Simulation summary

1. Fe7Ni9 in #139: SevenNet-0 (machine-learned potential) (remark: not the ground state; doubtful: it relaxed to a cell whose proportions differ from the given one's by over 8%) elastic constant C44 71.84 GPa, VRH Poisson's ratio 0.344
2. IrIn2 in #225: DFT-PBEsol V/N 20.9 A^3/atom
3. Zr2Mo2CrC5 in #160, +2% uniaxial strain along [0001], other dimensions held: DFT-r2SCAN magnetization M 0.21 Bohr magnetons per atom
4. RaFe2Bi2 in I4/mmm: MS-PBEl average DOS within approximately ±0.2 eV of the Fermi level 0.609 states/eV per atom, electron spin polarization in an energy window around EF -20.79 %, highest spin moment of any atom 2.697 μB